Calculated properties

formula	system	functional	remark	result	experiment
P6/mmm SrPd5(10-10) on F-43m GaN(110)	-	r²SCAN+rVV10	-	shortest nearest-neighbour distance across the interface 2.06 Å; interface dipole 0.30 eV	-
tetragonal SrGa4(112)/rhombohedral rubidium iodate (11-20)	-	r²SCAN+rVV10	-	shortest nearest-neighbour distance across the interface 1.99 Å; interface dipole 0.17 eV	-
Chevrel-phase Mo3Te4(01-12)/L12 ThRh3(110)	-	r²SCAN+rVV10	-	work of separation W_sep 2.06 J/m²; shortest nearest-neighbour distance across the interface 2.51 Å; contact potential difference 1.30 eV	-
silicon with an a-Hf0.8Mg0.2O1.8 overlayer	-	r²SCAN with hybrid band edges	a learned potential made the glass; this method failed its lab check	conduction-edge offset (Hf0.8Mg0.2O1.8 minus Si) 1.671 eV; valence-edge offset (barrier for holes from Si into Hf0.8Mg0.2O1.8) 3.401 eV	-
gallium nitride with an a-Ta0.8Zn0.2O2.2 overlayer	-	r²SCAN with hybrid band edges	a learned potential made the glass	valence-edge offset (barrier for holes from GaN into Ta0.8Zn0.2O2.2) 1.047 eV	-
interface of silver niobate with SrTi0.5Sn0.5O3, pseudomorphic on AgNbO3(001)	-	a dielectric-dependent hybrid + SOC	this method failed a lab check: barrier for electrons	ΔEc (SrTi0.5Sn0.5O3 relative to AgNbO3) 1.894 eV	-
rhombohedral Ba2NF(0001)/cubic calcium fluoride (111) heterostructure	-	r²SCAN+rVV10 with HSE06 band edges	-	ΔEv (Ba2NF relative to CaF2) 6.86 eV; ΔEc (Ba2NF relative to CaF2) -0.80 eV	-
orthorhombic TlAgTe(100)/orthorhombic palladium tetrafluoride (010)	-	r²SCAN+rVV10	-	shortest nearest-neighbour distance across the interface 1.93 Å	-
R-3m CuAlO2(01-12) on R-3m Al4C3(0001)	-	r²SCAN+rVV10 with HSE06 band edges	-	ΔEv (CuAlO2 relative to Al4C3) -1.55 eV; ΔEc (CuAlO2 relative to Al4C3) -0.19 eV	-
Zn(0001) on Li2O(110) (antifluorite structure)	-	r²SCAN+rVV10	-	vertical distance across the interface 2.41 Å	-
Ge substituting for Si at the TiSi(001)/Si(111) interface	1.95×10¹⁴/cm²	HSE06 hybrid DFT	an idealized interface; the same calculation in r2SCAN failed its lab check	electron Schottky barrier height 0.34 eV; φB,p 0.81 eV	-
cubic zinc selenide (110)/tetragonal zinc germanium arsenide (110) heterostructure	-	r²SCAN+rVV10 with dielectric-dependent hybrid r²SCAN band edges	not checked against measurements	ΔEv (ZnSe relative to ZnGeAs2) -1.22 eV; ΔEc (ZnSe relative to ZnGeAs2) 0.55 eV	-
silver/Ga2AsP(001) interface	-	r²SCAN with HSE06 band edges	this method failed a lab check: a barrier's change between two contacts on one III–V crystal; this method failed a lab check: a barrier's change between two nitrides or other such compounds on Si or Ge	electron Schottky barrier 1.18 eV; hole Schottky barrier 0.62 eV	-
Al0.6875Ga0.3125Sb/MgS0.5625Te0.4375 on Al0.6875Ga0.3125Sb(110)	-	HSE06 + SOC	this method failed a lab check: barrier for electrons	ΔEc (MgS0.5625Te0.4375 relative to Al0.6875Ga0.3125Sb) -0.284 eV	-
chalcopyrite silver gallium telluride (110)/cubic gallium antimonide (110) heterostructure	-	r²SCAN+rVV10	not checked against measurements	ΔEv (AgGaTe2 relative to GaSb) -0.43 eV; ΔEc (AgGaTe2 relative to GaSb) -0.10 eV	-
V2Ga5/germanium(001) interface	-	r²SCAN with HSE06 band edges	this method failed its lab check	electron Schottky barrier 0.57 eV; hole Schottky barrier 0.09 eV	-
iron germanide/gallium nitride (0001) interface	-	r²SCAN with HSE06 band edges	this method failed its lab check	electron Schottky barrier 1.07 eV; hole Schottky barrier 2.09 eV	-
N substituting for Si at the TiSi(111)/Si(001) interface	1.12×10¹⁴/cm²	HSE06 hybrid DFT	another sort of site lies lower; the reference site may not be converged; an idealized interface; the same calculation in r2SCAN failed its lab check	bulk-to-interface segregation energy ΔE_seg (TiSi bulk reference) -1.61 eV	-
nickel(111)/aluminum fluoride (01−12) (rhombohedral trifluoride structure) interface	-	r²SCAN+rVV10 with HSE06 band edges	-	electron Schottky barrier 2.25 eV	-
B-for-Si substitution at the graded interface of SiO2 with (110)-oriented Si	0.8×10¹⁴/cm²	r2SCAN meta-GGA	a nearly equal site gives another shift; includes band bending; an idealized interface; this method failed its lab check	dopant-induced potential step at the SiO2/Si interface (positive when SiO2 bands rise relative to Si) 0.34 eV	-
MoSi2-type TaNi2(001)/rhombohedral Bi4Te3(01-15)	-	r²SCAN+rVV10	this method failed a lab check: work of separation	work of separation W_sep 2.57 J/m²	-
orthorhombic dinickel germanide (101)/rhombohedral IGZO(11-20)	-	r²SCAN+rVV10	-	shortest nearest-neighbour distance across the interface 1.92 Å; interface dipole 0.53 eV	-
Fm-3m Al(100) on Pnma TaVO5(100)	-	r²SCAN+rVV10	this method failed a lab check: work of separation	work of separation W_sep 0.77 J/m²	-
crystalline tungsten mononitride–a-HfSiO4 interface, with 2 interfacial O atoms per nm²	-	r2SCAN meta-GGA	a learned potential made the glass; this method failed its lab check	Φm,eff 4.697 eV	-
monolayer molybdenum disulfide with an a-Be0.8Al0.2O1.1 overlayer	-	r²SCAN with hybrid band edges	a learned potential made the glass; this method failed its lab check	conduction-edge offset (Be0.8Al0.2O1.1 minus MoS2) 3.667 eV; valence-edge offset (barrier for holes from MoS2 into Be0.8Al0.2O1.1) 2.246 eV	-
hexagonal chromium disilicide (10-10)/chalcopyrite zinc tin antimonide (110) heterostructure	-	r²SCAN+rVV10 with HSE06 band edges	-	ΔEv (CrSi2 relative to ZnSnSb2) -0.21 eV; ΔEc (CrSi2 relative to ZnSnSb2) 0.81 eV	-
diplatinum silicide/indium phosphide (001) interface	-	r2SCAN meta-GGA	-	specific interfacial energy 0.84 J/m²	-
α-MoGe2(001)/hexagonal molybdenum ditelluride (0001)	-	r²SCAN+rVV10	this method failed a lab check: work of separation	work of separation W_sep 1.10 J/m²	-
trigonal MgAl2C2(10-11)/tetragonal barium peroxide (110) heterostructure	-	r²SCAN+rVV10 with HSE06 band edges	-	ΔEv (MgAl2C2 relative to BaO2) 3.16 eV; ΔEc (MgAl2C2 relative to BaO2) 1.83 eV	-
tetragonal yttrium pyrogermanate (100)/zircon-type zirconium silicate (100) heterostructure	-	r²SCAN+rVV10 with HSE06 band edges	-	ΔEv (Y2Ge2O7 relative to ZrSiO4) -0.45 eV; ΔEc (Y2Ge2O7 relative to ZrSiO4) -1.11 eV	-
titanium/zinc sulfide (110) interface	-	r²SCAN with HSE06 band edges	this method failed a lab check: a barrier's change between two contacts on one III–V crystal; this method failed a lab check: a barrier's change between two nitrides or other such compounds on Si or Ge	electron Schottky barrier 0.61 eV; hole Schottky barrier 2.75 eV	Ti on ZnS: Schottky barrier for electrons 1.1 eV (300 K)
H interstitial at the Al(001)/GaAs(001) interface with As termination of the GaAs	1.56×10¹⁴/cm²	HSE06 hybrid DFT	an idealized interface; the same calculation in r2SCAN failed its lab check on Si and Ge	energy change on moving from the main interface site to an interstitial site in the interior of GaAs 1.88 eV; relative energy of the interface interstitial (main interface site as zero) 0.00 eV; interstitial site energy in the bulk-like region of Al, referenced to the main interfacial site 0.62 eV	-